| Formula | Space group | Case | Functional | Share of the bulk's bonds lost in the ideal cut (bonds of up to 3.09 Å) [%] | Share of undercoordinated atoms in the ideal cut [%] |
|---|---|---|---|---|---|
| RhAl | Pm-3m | free-standing 1.46 nm diameter [100] nanowire, wire stoichiometry Al19Rh19, 38 atoms in the 1D unit cell | DFT (r2SCAN) | 17 | 58 |